Computed values

Task: estimate the PBE0 result for orthorhombic lanthanum niobium oxide (La3NbO7) (space group Cmcm).
Answer: calculated widest DOS gap near the Fermi level E_F 5.226 eV and calculated energy gap between occupied and unoccupied states 5.226 eV
Measurements on La3NbO7 (phase not stated) find a band gap of 3.9 eV (powder).

Q: What does DFT-r2SCAN give for the (110) surface of orthorhombic strontium palladium arsenide (Sr3Pd2As3) (space group Cmcm) (8.1-Å-thick slab)?
A: The electron affinity is 3.22 eV.